isolated slab with 5 metal-atom layers built from bulk ferroelectric Pca21 Hf$_{0.5}$Zr$_{0.5}$O$_2$ in the (111) orientation, polar axis: c, ordering: alternate Hf and Zr planes, cell area: 45 Å², adsorbed per face: 1 H$_2$O/cell, positive-to-negative face transfer: 1 H⁺/cell
functional: one-shot HSE06 on r2SCAN+rVV10 orbitals and geometries
remark: not checked against measurements; sensitive to the arrangement of H; the k-mesh can miss a band edge
electron affinity (from the bulk band edge, polarization's positive face): 1.94 eV
electron affinity (from the bulk band edge, polarization's negative face): 1.26 eV

a free-standing (101) film of 5 cation layers cut from tetragonal (P42/nmc) ZrO2, indexed on a 3.6 × 3.6 × 5.2 Å cell, bare
functional: r2SCAN+rVV10
remark: not checked against measurements; the k-mesh can miss a band edge
electron affinity (from the bulk band edge, mean of both faces): 3.00 eV